DFT results

Mo2 Ta1 W2 (Fmm2, #42) was studied in PET-OMAD-S (machine-learned potential), where its E_form equals -0.03 eV per atom.
Within revTPSS, Cs2 Hg1 I6 Pd1 (I4/mmm, #139) (remark: doubtful: it includes the strain energy of another functional's geometry) is found to have an E_form of -0.90 eV per atom.
Within DFT (LDA), a neutral missing Pd atom (VPd) in Co1 Pd1 Te4 (P2/m, #10) (supercell size: 24 atoms) is found to have an electronic DOS in a window of about ±0.4 eV centered on the Fermi energy of 0.524 states/eV per atom.
the (0 1 0) C1 Mo3 N1 Ti1 surface (Imm2, #44) (film thickness 6.4 Å) was studied in DFT-PBEsol, where its electronic DOS in a window of about ±0.2 eV centered on the Fermi energy equals 0.646 states/eV per atom.
GaSb (I-4m2) was studied in DFT (LDA), where its electronic DOS in a window of about ±0.2 eV centered on the Fermi energy equals 0.392 states/eV per atom and its mean carrier speed at the Fermi energy equals 11.90 10⁵ m/s.
Sn2SiGeC4 (P-4m2) was studied in hybrid DFT (HSE06), where its computed largest energy gap near the Fermi level equals 1.984 eV and its computed ε(lowest unoccupied) − ε(highest occupied) equals 1.984 eV.
A Fe substitutional on In (FeIn) (site 5 of 5) in As4 In5 Sb1 (R3m, #160) (Fe doping level: 6.67%) was studied in DFT-PBE (remark: doubtful: the moment doesn't fit the electron count, so bands are partly filled on this k-mesh), where its computed ε(lowest unoccupied) − ε(highest occupied) equals 0.000 eV.
Within rev-vdW-DF2, SnBiSbTe4 (R3m) is found to have an E_form of -0.21 eV per atom.
Within DFT (r2SCAN), a neutral missing Bi atom (VBi) in Al2 Bi1 O6 Sc1 (R3, #146) (supercell size: 40 atoms) is found to have an average displacement of first-nearest-neighbor atoms away from the defect site of 0.082 Å and a maximum change in position of a host atom of 0.203 Å.
Mo1 S6 Se2 W3 (Cm, #8) was studied in PBE+D3(BJ) (remark: doubtful), where its conduction-band effective mass equals 0.55 m_e.
Within PET-OMAD-S (machine-learned potential), As1 Ga5 N2 P2 (R3m, #160) is found to have an E_form of -0.20 eV per atom.
Within MS2, a neutral Ta-on-Nb antisite (Ta_Nb) in C3 Nb1 Ta1 V1 (P3m1, #156) (24 atoms per supercell, pure elements as reference) (remark: doubtful: it includes the strain energy of another functional's geometry) is found to have an E_form of -0.06 eV.
Within DFT-PBE, the (10-10) surface of TiCrP (P-62m) (16.6 Å film) (remark: doubtful) is found to have a γ_surf of 2.51 J m⁻².
Within DFT-PBEsol, the (010) surface of La2PtAu (Amm2) (3.9 Å film) is found to have an average distance from each atom to its closest neighbor of 2.849 Å, a distance between the top and bottom atomic planes of the slab of 2.819 Å and a closest atom–atom distance of 2.823 Å.
the (1 0 1) In2 Ni1 surface (I4/mcm, #140) (film thickness 6.3 Å) was studied in DFT (r2SCAN) (remark: doubtful: it includes the strain energy of another functional's geometry), where its γ_surf equals 0.82 J m⁻².
A neutral missing Ga atom (VGa) (site 1 of 8) in Ga8 S1 Se7 (P1, #1) (32 atoms per supercell, pure elements as reference) was studied in MS2 (remark: doubtful: it includes the strain energy of another functional's geometry), where its E_form equals 2.25 eV.
Within DFT-PBE, Br1 Cd3 Cl3 F2 (Fmm2, #42) is found to have a mean atomic volume of 29.0 Å3/atom.
A neutral missing Ge atom (VGe) in Cu2 Ge2 Sr1 (I4/mmm, #139) (supercell size: 25 atoms) was studied in DFT (LDA), where its electronic DOS in a window of about ±0.4 eV centered on the Fermi energy equals 0.360 states/eV per atom.
C5 N3 Nb4 Ta3 V1 (Cm, #8) was studied in MACE-MPA-0 (machine-learned potential), where its arithmetic mean of the Voigt and Reuss shear moduli equals 90.19 GPa, its VRH Young's modulus equals 245.5 GPa, its maximum zone-centre phonon frequency ω_max of the modelled cell equals 548.8 cm⁻¹, its excess enthalpy over a mechanical mixture of Cm Ta3Nb4VN8 and Cm Ta3Nb4VC8 equals 41.63 meV atom⁻¹, its VRH Poisson's ratio equals 0.361 and its longitudinal wave velocity of the polycrystalline aggregate equals 6.471 km s⁻¹.
A neutral missing C atom (VC) (next to 4 Hf and 2 Zr) in C6 Hf5 Zr1 (C2/m, #12) (supercell size: 24 atoms) was studied in DFT-PBEsol, where its electronic DOS in a window of about ±0.4 eV centered on the Fermi energy equals 0.208 states/eV per atom.
Within DFT (r2SCAN), the (11-20) B1 Ga1 Sb2 surface (R3m, #160) (film thickness 6.0 Å) (remark: doubtful) is found to have an electronic DOS in a window of about ±0.2 eV centered on the Fermi energy of 0.073 states/eV per atom.
Within DFT-PBE, the (110) surface of zinc-blende SiGe (F-43m) (5.9 Å film, hydrogen-capped) is found to have a CBM depth below vacuum of 3.18 eV.
Within PBE+D3(BJ), a 2D sheet of tetradymite-type Sb2SeTe2 (2 layers thick) is found to have a cleaving energy of 0.48 J m⁻².
Within DFT-PBE, Ti4NbN5 (I4/m) is found to have an electronic DOS in a window of about ±0.2 eV centered on the Fermi energy of 0.395 states/eV per atom.